With r²SCAN-L, we obtain for CdHg3Sb4As4 in R3m, no. 160 a calculated E_gap of 0.00 eV.

Calculations on Zr2CoSi2 in C2/m (-3% uniaxial strain along [100], other dimensions held) with r²SCAN+SOC yield a density of states within about 0.2 eV of the Fermi energy of 0.632 states/eV per atom.